trigonal GaAl5Sb6 (P3m1) by PBEsol → electron band mass 0.06 m₀
rock-salt NaI by PBE+SOC → electron band mass 0.26 m₀
orthorhombic Hf2ZrMoO8 (Amm2) by PBE → electron band mass 1.16 m₀
monoclinic W2MoS6 (Cm), +2.4% biaxial strain in the (001) plane, other dimensions held by PBE+D3(BJ) (remark: doubtful) → electron band mass 0.58 m₀
monoclinic LiAsSe2 (C2/m) by PBE+D2 (remark: doubtful: the gap is so narrow that the bands may be inverted) → electron band mass 0.09 m₀
La2AlGaO6 (R-3), at 10 GPa by PBE → electron band mass 1.41 m₀
hexagonal Bi2GaTlO6 (P-6m2) by PBEsol → electron band mass 3.29 m₀
orthorhombic InGaAl2SbAs3 (Amm2) by PW91 → electron band mass 0.06 m₀
GaAlP2 (Cm), +1.2% uniaxial strain along [010] by mBJ → electron band mass 0.37 m₀
GaAl5As6 (P3m1) by LDA → electron band mass 0.11 m₀
rhombohedral SnZnSe2 (R3m) by GLLB-SC (remark: doubtful) → electron band mass 0.18 m₀
Pb4SSe3 (Pm), at 6 GPa by rev-vdW-DF2 → electron band mass 0.10 m₀
Pb6SeS5 (C2/m), -1.5% biaxial strain in the (010) plane by GLLB-SC (remark: doubtful) → electron band mass 0.19 m₀
rhombohedral MnS (R-3m), +1.2% biaxial strain in the (0001) plane by PBEsol → electron band mass 0.72 m₀
rhombohedral ZrGeSi4N8 (R3m) by LDA → electron band mass 0.40 m₀
monoclinic KFeSe2 (C2/c), +1.5% biaxial strain in the (001) plane, other dimensions held by PBEsol (remark: doubtful) → electron band mass 2.26 m₀
LaYAl2O6 (R32), -2.4% biaxial strain in the (0001) plane by PBE → electron band mass 1.14 m₀
NaLaHf2O6 (P4/mmm) by PBE (remark: doubtful) → electron band mass 1.29 m₀
monoclinic MgZnSe2 (Cm) by GLLB-SC → electron band mass 0.19 m₀
AuAlPt2F12 (P-1) by PBEsol (remark: doubtful) → electron band mass 3.16 m₀
WMoSeTe3 (P3m1), +0.5% biaxial strain in the (0001) plane by LDA → electron band mass 0.81 m₀
monoclinic WMoO6 (P21/m), +3% biaxial strain in the (001) plane by WC → electron band mass 0.80 m₀
monoclinic Sn2Zn2SSe3 (Pm), at 2 GPa by rev-vdW-DF2 → electron band mass 0.25 m₀
ZnSnO3 (Pnma) by r²SCAN → electron band mass 0.21 m₀
trigonal Cu2InGaO4 (P-3m1), -1% uniaxial strain along [0001] by PBE → electron band mass 0.47 m₀
hexagonal CsBa2AsCl2 (P-6m2) by PBEsol → electron band mass 0.31 m₀
tetragonal La2ScGaO6 (P4/mmm) by PBEsol → electron band mass 0.62 m₀
rhombohedral Ge5Si3 (R3m) by LAK → electron band mass 0.19 m₀
ScInYN3 (C2/m) by PBE → electron band mass 0.30 m₀
trigonal MoSeS (P-3m1), +1.6% biaxial strain in the (0001) plane, other dimensions held by LDA (remark: doubtful: the gap is so narrow that the bands may be inverted) → electron band mass 0.57 m₀
orthorhombic La2LuNbO7 (Ama2) by PBE (remark: doubtful) → electron band mass 2.17 m₀
rock-salt LiCl, -2% biaxial strain in the (001) plane by PBEsol → electron band mass 0.47 m₀